Computed values

Hf5NbPd2 in I4/mmm was studied in DFT (PBEsol) (remark: doubtful: the cell and its end members may not have kept one structure), where its energy of mixing from Nb3Pd and Hf3Pd in the Cmmm structure equals -13.04 meV/atom.